Simulation summary

1. *MoO2Br2 → *MoO2Br + *Br on Mo(321) predosed with aluminum to 5.4 atoms nm⁻², supercell area of 1.11 nm²: harmonic transition-state theory on r²SCAN+rVV10//rev-vdW-DF2 (remark: the same calculation in rev-vdW-DF2 missed its lab check on clean surfaces' barriers; may be too fast, as any rise to the separated fragments isn't counted) log10 of the reaction probability per incident gas molecule at 300 °C 0.0
2. the reaction Ir(cod)(Cp)* → Ir(Cp)* + cod* on Ir(111) precovered with 7.4 O per nm², 1.61 nm² cell, cod: 1,5-cyclooctadiene: harmonic transition-state theory on r²SCAN+rVV10//rev-vdW-DF2 (remark: the same calculation in rev-vdW-DF2 missed its lab check on clean surfaces' barriers; any barrier to entering the layer is left out; DFT didn't follow the whole path; may be too fast, as any rise to the separated fragments isn't counted) log10 of the reactive sticking probability at 300 °C, assuming no blocking by the layer -2.9
3. reaction Rh(C2H4)2(acac)* → Rh(CH3C(O)CHC(CH2)O)(C2H4)2* + H* on Rh(211) precovered with 5.6 CH3 per nm², 1.78 nm² cell, acac: acetylacetonate: harmonic transition-state theory on RPBE//rev-vdW-DF2 (remark: may be too fast, as any rise to the separated fragments isn't counted) log10 of the reactive sticking probability at 300 °C, assuming no blocking by the layer -41.0